DFT results

Crystal	Space group	System	Theory	Remark	Energy of formation [eV]
CoAl6Si2 (cobalt aluminum silicide)	P31m	Al_Si (q = 0) center, 27-atom cell, chemical potentials of the pure elements	optB86b-vdW	doubtful: it includes the strain energy of another functional's geometry	0.4
Ir3PtGe4	Pm	neutral Pt vacancy, 32-atom cell, from the pure elements	HSE06	doubtful: it includes the strain energy of another functional's geometry	2.0
Ba2ZnAl7	P-4m2	neutral Al interstitial, 40-atom cell, from the pure elements	r2SCAN	doubtful	1.3
GdSnO (gadolinium tin oxide)	P4/nmm	v_Gd (q = 0) center, 24-atom cell, chemical potentials of the pure elements	r2SCAN	doubtful: it includes the strain energy of another functional's geometry	6.6
NaLi2Sb	Fm-3m	neutral Li-on-Sb antisite, 32-atom cell, from the pure elements	optB86b-vdW	doubtful: it includes the strain energy of another functional's geometry	3.6
Rh3Al4 intermetallic	R-3m	v_Rh (q = 0) center (11-fold site), Rh-rich limit, 28-atom supercell	PET-MAD-S 1.6 (machine-learned potential)	doubtful: the cell isn't fully relaxed	2.6
In5AlAs3Sb3	Pm	H_i (q = 0) center, 24-atom cell, chemical potentials of the pure elements	HSE06	doubtful: it includes the strain energy of another functional's geometry	1.5
Sr3Mn2FeO9 (strontium manganese iron oxide)	P3m1	Mn_Sr (q = 0) center (site 3 of 3), 45-atom cell, chemical potentials of the pure elements	r²SCAN+rVV10	doubtful: it includes the strain energy of another functional's geometry	4.2
Y4PtAl3 intermetallic	Pmm2	v_Al (q = 0) center (site 1 of 3), 32-atom cell, chemical potentials of the pure elements	r2SCAN	-	1.3
NbVO5 (niobium vanadium oxide)	P4/nmm	Va_O (q = 0) center (next to 1 Nb), 28-atom cell, chemical potentials of the pure elements	PBEsol	-	4.2
ZnB2CrO6	R-3	v_B (q = 0) center, 40-atom cell, chemical potentials of the pure elements	HSE06	doubtful: it includes the strain energy of another functional's geometry	7.9
NbMo5Ir2	P-4m2	neutral Nb vacancy, 32-atom cell, from the pure elements	r2SCAN	-	2.9
CsVI3 (cesium vanadium iodide)	P63/mmc	Va_V (q = 0) center, 30-atom cell, chemical potentials of the pure elements	PBEsol	not the ground state	-0.7
MnCoGa2 intermetallic	I4/mmm	Mn_Ga (q = 0) center, 32-atom cell, chemical potentials of the pure elements	r2SCAN	doubtful: it relaxed to a cell whose proportions differ from the given one's by over 8%	0.2
SrMg6Al2	P4/mmm	neutral Sr-on-Mg antisite (site 1 of 3), 72-atom cell, from the pure elements	PBEsol	-	0.7
Au5Cu7 intermetallic	C2/m	v_Au (q = 0) center (next to 5 Au and 7 Cu), Cu-rich limit, 36-atom supercell	r2SCAN	-	1.0
Si5Ge3Sn2	Imm2	Si_Ge (q = 0) center (site 3 of 3), 30-atom cell, chemical potentials of the pure elements	r2SCAN	-	0.1
CaInGe	P63/mmc	neutral Ca-on-In antisite, 36-atom cell, from the pure elements	HSE06	doubtful: it includes the strain energy of another functional's geometry	0.3
TiTa5Pt2 intermetallic	P-4m2	v_Ti (q = 0) center, 32-atom cell, chemical potentials of the pure elements	PBEsol	-	3.3
Ga4B2As5Sb	P3m1	As_B (q = 0) center (site 2 of 2), 36-atom cell, chemical potentials of the pure elements	MS-PBEl	doubtful: it includes the strain energy of another functional's geometry	-0.2
Ba2Pt6GaAs (barium platinum gallium arsenide)	R-3m	Ga_i (q = 0) center, 30-atom cell, chemical potentials of the pure elements	PBEsol	-	0.5
CaRh2 intermetallic	Fd-3m	N_i (q = 0) center, Ca-rich limit, 24-atom supercell	optB88-vdW	doubtful: it includes the strain energy of another functional's geometry	0.3
TaNbC2	P-1	neutral C vacancy (site 2 of 5), 32-atom cell, from the pure elements	r2SCAN	-	0.5
TbRuGa3 intermetallic	Pm-3m	O_i (q = 0) center, 30-atom cell, chemical potentials of the pure elements	r2SCAN	doubtful: it includes the strain energy of another functional's geometry	-2.5